| formula | space group | method | calculated smallest direct gap [eV] |
|---|---|---|---|
| Sn<sub>2</sub>TiS<sub>3</sub>Se<sub>3</sub> | P3m1 | r2SCAN+rVV10 | 0.539 |